First-principles data

Crystal; Symmetry; Method; Density [g/cm³]; Energy above competing phases [meV/atom]; Cohesive energy [eV/atom]; States at Fermi level [per eV per atom]
AgNi2O4; P2/m; r²SCAN; 5.76; 19; 4.19; 0.28